bare TiC(100), recoil ejection of Ti from the surface, kick along the outward normal to the Ti atom, which has 5 Ti-C bonds to the surface and lies 0.10 Å below the highest atom, 0.75 nm² cell at 0 K by r2SCAN molecular dynamics (remark: not checked against measurements; the free atom's calculated spin isn't the real one's) => estimated outward translational energy of the desorbed Ti atom after a recoil of 16.11 eV 0.10 eV, estimated outward translational energy of the desorbed Ti atom after a recoil of 17 eV 0.85 eV, estimated outward translational energy of the desorbed Ti atom after a recoil of 19.14 eV 3.23 eV